At the HSE06 level, a hydrogen interstitial (Hᵢ) in monoclinic hafnium oxide (charge -1) shows a distance from H to Hf (the nearest Hf) of 1.98 Å, a stretching force constant between H and Hf (the nearest Hf) of 2.7 eV/Å², a distance from H to Hf (the 2nd nearest Hf) of 2.00 Å, a stretching force constant between H and Hf (the 2nd nearest Hf) of 2.4 eV/Å², a distance from H to O (the nearest O) of 2.13 Å and a stretching force constant between H and O (the nearest O) of 2.9 eV/Å².